Q: What does RPBE ΔSCF on r2SCAN+rVV10 geometries give for an N atom (in C2H6N; bonded to 2 C, and to 2 Mo of the surface) of the adsorbed product of the step SiMe3(NMe2) → SiMe3* + NMe2* on adsorbate-free Mo (110) facet (coverage 0.89 per nm²) (remark: its lab check passed, but had no case like this; the product may have lower forms)?
A: The core-level N 1s binding energy (from the Fermi level, calibrated to one measured line) is 398.49 eV.

Task: estimate the HSE result for N on O's site in monoclinic HfO2 (P21/c) (on the O site with 3 Hf neighbours at a mean 2.08 Å, net spin 0 μB at charge +3 and 1 μB at charge +2, in a metastable form at charge +3) (remark: one charge is never the lowest (negative U); a lower electronic state was found).
Answer: mass-weighted displacement ΔQ between the charge states (+3/+2) 2.93 amu^½ Å and largest displacement of an atom between the charge states (+3/+2) 0.24 Å